Computed values

| formula | system | theory | remark | result |
|---|---|---|---|---|
| non-crystalline Ga2O3 | Ga atom (bonded to 5 O; 2.35 Å from the defect) at interstitial H (charge +1; as a hydroxyl; nearest metals Ga at 2.3 Å, Ga at 2.6 Å, Ga at 2.7 Å, Ga at 2.8 Å and Ga at 2.9 Å) | DFT (r2SCAN) | such values missed their lab check; a learned potential made the glass; includes a lasting rearrangement of the glass | ⁷¹Ga QCC (C_Q) 16.2 MHz; EFG tensor asymmetry 0.78 |
| In-Ga-O in the amorphous phase (In:Ga at. ratio 3:1) | Ga atom (neighbours O at 1.87, 1.89 and 1.89 Å; H at 1.53 Å; nearest metal In at 3.00 Å; 1.53 Å from the defect) at interstitial H (charge -1; as H on metal; nearest metals Ga at 1.5 Å, In at 2.3 Å, In at 2.5 Å, In at 3.3 Å and Ga at 3.4 Å) | DFT (r2SCAN) | such values missed their lab check; a learned potential made the glass; usually not the lowest form at this charge; includes a lasting rearrangement of the glass | ⁷¹Ga QCC (C_Q) -19.4 MHz; EFG tensor asymmetry 0.73 |
| non-crystalline InGaZnO4 | Ga atom (bonded to 4 O; 3.75 Å from the defect) at an O vacancy (charge +2; the missing O was bonded to 1 In and 3 Zn; nearest metals Zn at 2.2 Å, In at 2.2 Å, Zn at 2.4 Å, Zn at 2.5 Å and Zn at 3.3 Å) | HSE06 on r2SCAN geometries | such values missed their lab check; a learned potential made the glass | ⁷¹Ga QCC (C_Q) -7.8 MHz |
| In-Ga-O in the amorphous phase (In:Ga at. ratio 1:5) | Ga atom (bonded to 4 O; to 5 O without the defect; 3.53 Å from the defect) at an O vacancy (charge +2; the missing O was bonded to 4 Ga; nearest metals Ga at 2.2 Å, Ga at 2.2 Å, Ga at 2.5 Å, Ga at 2.7 Å and Ga at 3.5 Å) | HSE06 on r2SCAN geometries | such values missed their lab check; a learned potential made the glass; the sign means little, as η is near 1 | ⁷¹Ga QCC (C_Q) -15.2 MHz |
| amorphous multicomponent oxide with In, Ga and Zn cations in a mole ratio of 1:2:1 | Ga atom (bonded to 5 O at 1.92 to 2.08 Å), defect-free, melt-quenched sample 2 | LAK on r2SCAN geometries | such values missed their lab check; a learned potential made the glass | ⁷¹Ga QCC (C_Q) 13.7 MHz |
| amorphous In-Ga oxide (In:Ga = 2:1) | Ga atom (bonded to 4 O; to 5 O without the defect; 3.17 Å from the defect) at an O vacancy (charge +2; the missing O was bonded to 3 In and 1 Ga; nearest metals Ga at 2.1 Å, In at 2.4 Å, In at 2.6 Å, Ga at 3.2 Å and In at 3.3 Å) | HSE06 on r2SCAN geometries | such values missed their lab check; a learned potential made the glass | ⁷¹Ga QCC (C_Q) 31.5 MHz |
| amorphous multicomponent oxide with In, Ga and Zn cations in a mole ratio of 1:3:2 | Ga atom (bonded to 4 O; 3.62 Å from the defect) at interstitial H (charge -1; as a hydroxyl; nearest metals Zn at 2.4 Å, In at 2.7 Å, Ga at 2.7 Å, Zn at 2.7 Å and In at 2.8 Å) | HSE06 on r2SCAN geometries | such values missed their lab check; a learned potential made the glass; metals trap two of the electrons, and in HSE06 such forms are almost never as stable as charge +1; includes a lasting rearrangement of the glass | ⁷¹Ga QCC (C_Q) 10.6 MHz |
| amorphous In-Ga oxide (In:Ga = 1:1) | Ga atom (bonded to 4 O; 2.42 Å from the defect) at an O vacancy holding two H (charge +2; as one H on metal and a hydroxyl; the missing O was bonded to 1 In and 2 Ga; nearest metals Ga at 1.8 Å, Ga at 1.9 Å, In at 2.4 Å, Ga at 3.4 Å and In at 3.8 Å) | DFT (r2SCAN) | such values missed their lab check; a learned potential made the glass | ⁷¹Ga QCC (C_Q) -24.0 MHz; EFG tensor asymmetry 0.68 |
| amorphous In-Ga-Zn oxide (In:Ga:Zn = 2:1:1) | Ga atom (bonded to 4 O at 1.81 to 1.92 Å) (the higher in coupling of 2 such), defect-free, quenched sample 5 | LAK on r2SCAN geometries | such values missed their lab check; a learned potential made the glass | ⁷¹Ga QCC (C_Q) 14.6 MHz |
| Ga-Zn-O in the amorphous phase (Ga:Zn at. ratio 5:1) | Ga atom (bonded to 4 O; 3.31 Å from the defect) at interstitial H (charge -1; as H on metal; nearest metals Ga at 1.6 Å, Ga at 2.5 Å, Ga at 2.8 Å, Ga at 3.0 Å and Ga at 3.3 Å) | LAK on r2SCAN geometries | such values missed their lab check; a learned potential made the glass; usually not the lowest form at this charge; the sign means little, as η is near 1 | ⁷¹Ga QCC (C_Q) -7.0 MHz |
| amorphous multicomponent oxide with In, Ga and Zn cations in a mole ratio of 2:3:1 | Ga atom (bonded to 4 O at 1.80 to 1.88 Å), defect-free, melt-quenched sample 2 | HSE06 on r2SCAN geometries | such values missed their lab check; a learned potential made the glass | ⁷¹Ga QCC (C_Q) -16.0 MHz |